DFT results

hydroxylated α-Al2O3(0001) (15.3 bridging OH/nm²), band of the bend of OH bonded to two Al (the highest in wavenumber of 4 such; one mode per cell) at the reacting site before the step O-H* + SiMe3Cl → O-SiMe3* + HCl, cell covering 1.4 square nanometres; rev-vdW-DF2 (remark: not checked against measurements); IR intensity per cell with the field normal to the surface: 15 km/mol
H/Si(110) (H-capped everywhere but the reacting site), band of the bend of SiH bonded to three Si (mixed with the rock of BH2 bonded to Si; 7 modes per cell) at the reacting site after the step BH3(g) → BH2* + H* (at two bonded surface atoms (bare Si and bare Si)), cell covering 1.3 square nanometres; r²SCAN+rVV10 (remark: not checked against measurements; this method's intensities are noisy on Si and Ge, and weak ones by twofold or more; the product may have lower forms); IR intensity per cell with the field normal to the surface: 3.3 km/mol
H/Ge(110) (H-capped everywhere but the reacting site), band of the bend of GeH bonded to three Ge (4 modes per cell) at the reacting site after the step SiH3CH3(g) → SiH2CH3* + H* (at two bonded surface atoms (bare Ge and bare Ge)), cell covering 1.4 square nanometres; rev-vdW-DF2 (remark: not checked against measurements; the product may have lower forms); IR intensity per cell with the field normal to the surface: 3.4 km/mol
β-Si3N4(0001) covered with NH2 (6.0 nm⁻²) and NH (6.0 nm⁻²), band of the symmetric N-H stretch of NH2 bonded to Si (2 modes per cell) at the reacting site after the step N-H* + Hf(NMe2)4 → N-Hf(NMe2)3* + HNMe2, cell covering 1.5 square nanometres; r²SCAN+rVV10 (remark: not checked against measurements; the product may have lower forms); IR intensity per cell with the field normal to the surface: 11 km/mol